compound  symmetry  case  method  remark  result
Co2CuAl2  R-3m  under biaxial strain of -2.4% in the (0001) plane  PBE  doubtful  d_min(Co–first shell) 2.464 angstrom; ε_zz (z normal to the (0001) plane) 1.616 %
Zr2CoCu  Pm  -  PBEsol  -  d_min(Co–first shell) 2.576 angstrom; longest center-to-vertex distance in the Co coordination polyhedron 2.748 angstrom
Co2TiAl4  Cm  -  r²SCAN  -  d_min(Co–first shell) 2.441 angstrom; longest center-to-vertex distance in the Co coordination polyhedron 3.132 angstrom
RuCo  C2/m  -  PBE  -  d_min(Co–first shell) 2.521 angstrom; longest center-to-vertex distance in the Co coordination polyhedron 2.647 angstrom
RuCo5  P2/m  -  PBE  -  d_min(Co–first shell) 2.464 angstrom; longest center-to-vertex distance in the Co coordination polyhedron 2.573 angstrom
Co3Pt2Ni3  Pm  -  PBEsol  -  d_min(Co–first shell) 2.413 angstrom; longest center-to-vertex distance in the Co coordination polyhedron 2.651 angstrom
Fe2CoNi  P2/m  -  PBE  -  d_min(Co–first shell) 2.433 angstrom; longest center-to-vertex distance in the Co coordination polyhedron 2.474 angstrom
CoNiO2  P2/m  -  PBE  -  d_min(Co–first shell) 2.096 angstrom; longest center-to-vertex distance in the Co coordination polyhedron 2.127 angstrom
Co2PtNiSi4  Pm  -  PBEsol  -  d_min(Co–first shell) 2.226 angstrom; longest center-to-vertex distance in the Co coordination polyhedron 2.812 angstrom
CoNi3SiGe3  Pm  -  PBEsol  -  d_min(Co–first shell) 2.302 angstrom; longest center-to-vertex distance in the Co coordination polyhedron 2.792 angstrom
CoAl  C2/m  -  PBE  -  d_min(Co–first shell) 2.410 angstrom; longest center-to-vertex distance in the Co coordination polyhedron 3.033 angstrom
Fe3CoS2Se2  Pm  -  PBEsol  -  d_min(Co–first shell) 2.195 angstrom; longest center-to-vertex distance in the Co coordination polyhedron 2.618 angstrom